{"compound": "Nb2W3Mo4", "space_group": "P-3m1, no. 164", "method": "linear response in r2SCAN", "electron-phonon coupling λ in r2SCAN": 0.25}
{"compound": "NiCo2S4", "space_group": "Fd-3m, no. 227", "method": "linear response in r2SCAN", "electron-phonon coupling λ in r2SCAN": 0.34}